First-principles data

Ho5Tl4 (P63/mcm) by DFT (PBE) -> formation energy -0.33 eV per atom
La2CuMnO6 (P-1) by r²SCAN+rVV10 -> volume 11.6 Å³ per atom
BeCO3 (Cc) by HSE06 hybrid DFT -> calculated band gap 7.73 eV
WBe22 (Fd-3m) by r2SCAN meta-GGA -> magnetic moment 0.00 μB per atom
Na2SrSbH (P4/mmm) by HSE06 hybrid DFT -> volume 23.9 Å³ per atom
LiCoS2 (I-42d) by r2SCAN meta-GGA -> calculated band gap 0.00 eV
V5Fe8Al3 (Pm-3m), double counting: fixed, kelvin: 600 by PBEsol+DMFT at 600 K with a fixed double counting, paramagnetic -> paramagnet's gap by DMFT 0.0 eV, mass enhancement by DMFT 1.6, electronic heat capacity coefficient γ by DMFT, per formula unit 57.6 mJ/(mol K²), paramagnet's largest lasting local moment along one axis by DMFT 0.4 μB, largest instantaneous local moment along one axis by DMFT 1.83 μB
P3N5 (Imm2) by DFT (PBE) -> calculated band gap 2.71 eV; vs experiment: P3N5 (amorphous): optical gap 5.1 eV (film, approximate value)
LiLaTe2 (P3m1) by r2SCAN meta-GGA -> magnetic moment 0.00 μB per atom
Pt3Au (I4/mmm) by r2SCAN meta-GGA -> density 20.56 g/cm³, energy above competing phases 64 meV/atom, cohesive energy 5.05 eV/atom, states at Fermi level 1.29 per eV per atom
Cs2NaVCl6 (Fm-3m) by r²SCAN+U+rVV10 -> density 3.40 g/cm³, energy above competing phases -35 meV/atom
PbTiTeO6 (P312) by r2SCAN meta-GGA -> formation energy -1.93 eV per atom
Fe5F14 (Cmmm), element: Fe by r²SCAN+U (U by linear response) -> band gap by r2SCAN+U, with its own U and no V 3.56 eV
Co3TiO5 (C2) by r²SCAN+U -> density 5.44 g/cm³, energy above competing phases 128 meV/atom
K2CuCdF6 (P4/mmm) by r2SCAN meta-GGA -> volume 14.9 Å³ per atom
Zr2Pt2Pb (P4_2/mnm), treated as non-magnetic by r2SCAN meta-GGA -> volume 19.9 Å³ per atom
CrMoBr6 (P4_2/m) by r²SCAN+U+rVV10 -> spin polarisation of a current along its best direction 0.0 %, largest altermagnetic splitting 0.00 eV, mean altermagnetic splitting 0.000 eV, lead of the best altermagnetic order over the best other -0.6 meV per magnetic atom
Cs2HgGeTe4 (I-42m) by r²SCAN+rVV10 -> bulk modulus 19 GPa
Ni(NH3)2Cl2 (Imm2) by r²SCAN+rVV10 -> density 2.08 g/cm³, cohesive energy 3.46 eV/atom
Rh2TiAl (I4/mmm) by r2SCAN meta-GGA -> density 8.31 g/cm³, cohesive energy 5.87 eV/atom, states at Fermi level 0.314 per eV per atom
C3H6S4 (P1) by r²SCAN+D4 -> magnetic moment 0.00 μB per atom
SrNbN2 (P4/nmm) by r2SCAN meta-GGA -> volume 15.8 Å³ per atom
CaLaNiN2 (Cmcm) by r2SCAN meta-GGA -> formation energy -0.94 eV per atom
CuGe4P3 (R3m) by DFT (PBE) -> volume 20.9 Å³ per atom